crystal & case & method & remark & desorption energy of the etch product [eV] \\
\hline
(100) HfF$_4$ with one additional HfF$_4$ unit & reaction HfI4* → HfI4(g) at the added Hf atom (originally bonded to 6 F), 1.52 nm² cell & rev-vdW-DF2//r²SCAN+rVV10 & not checked against measurements & 0.88 \\
fluorinated ($\bar{1}$11) facet of m-ZrO$_2$ carrying 18.0 F per square nanometre & reaction Zr(CF3COO)4* → Zr vacancy + Zr(CF3COO)4(g) at a top Zr atom (originally bonded to 6 F; already out on the surface, 6.4 Å from its lattice site), in a rebuilt form of the surface, 1.33 nm² cell & ωB97M-V//r²SCAN+rVV10 & not checked against measurements; crowded by its periodic images; includes a rearrangement of the surface; the surface has many rebuilt forms, and lower ones may exist; the surface is metastable, as it has a lower form & 5.04 \\
SnF4(001) & reaction Sn(CH3CN)* + 4 F* → Sn vacancy + SnF4(CH3CN)(g) at a top Sn atom (originally bonded to 6 F), 1.65 nm² cell & RPBE//r²SCAN+rVV10 & not checked against measurements & 1.70 \\